First-principles data

CuBC4N4 (space group P-43m), Ga substituting for Cu, 1 in 4
functional: LDA
net spin magnetisation per cell: 2 μB
maximum atom-resolved spin moment: 0.228 μB

NaAuO2 (space group Cmcm), Mg substituting for Au, 1 in 8
functional: r2SCAN+rVV10
net spin magnetisation per cell: 0.999 μB
maximum atom-resolved spin moment: 0.093 μB

hexagonal Y$_3$CuSiSe$_7$ (space group No. 173), neutral lithium in an interstitial position, 24-atom cell
functional: EV93
remark: doubtful: the moment doesn't fit the electron count, so bands are partly filled on this k-mesh
net spin magnetisation per cell: 0.628 μB
maximum atom-resolved spin moment: 0.154 μB

orthorhombic K$_5$AgO$_2$Cl$_2$ (space group No. 65), neutral potassium vacancy (14-fold site), 30-atom cell
functional: PBEsol
net spin magnetisation per cell: 1 μB
maximum atom-resolved spin moment: 0.151 μB

cubic spinel CuRh$_2$O$_4$, oxygen-site selenium, 1 in 16
functional: HSE03
net spin magnetisation per cell: 4 μB
maximum atom-resolved spin moment: 0.707 μB

In3Al3P4As2 (space group P3m1), neutral In vacancy (site 1 of 3), 36-atom cell
functional: r2SCAN
remark: doubtful
net spin magnetisation per cell: 0.486 μB
maximum atom-resolved spin moment: 0.145 μB

zinc-blende BeS (space group F-43m), Ir substituting for Be, 1 in 27
functional: rev-vdW-DF2
net spin magnetisation per cell: 3.001 μB
maximum atom-resolved spin moment: 1.492 μB

MnSe (space group I-4m2), neutral Se interstitial, 32-atom cell
functional: LDA
net spin magnetisation per cell: 0.000 μB
maximum atom-resolved spin moment: 4.453 μB

triclinic AgMnInTe$_3$ (space group No. 1), tellurium-site iodine (next to 1 Ag, 1 In and 2 Mn), 1 in 18
functional: r2SCAN+rVV10
remark: doubtful: the moment doesn't fit the electron count, so bands are partly filled on this k-mesh
net spin magnetisation per cell: 0.895 μB
maximum atom-resolved spin moment: 4.484 μB

tetragonal Cs$_2$SnCl$_3$Br (space group No. 107), tin-site gallium, 1 in 5
functional: r2SCANh
net spin magnetisation per cell: 1 μB
maximum atom-resolved spin moment: 0.394 μB

tetragonal MgBi$_2$O$_6$ (space group No. 136), bismuth-site sodium, 1 in 8
functional: vdW-DF2
net spin magnetisation per cell: 3.994 μB
maximum atom-resolved spin moment: 0.548 μB

monoclinic K$_2$Mn$_3$S$_4$ (space group No. 13), neutral hydrogen in an interstitial position, 36-atom cell
functional: TM
remark: not the ground state
net spin magnetisation per cell: 59 μB
maximum atom-resolved spin moment: 4.332 μB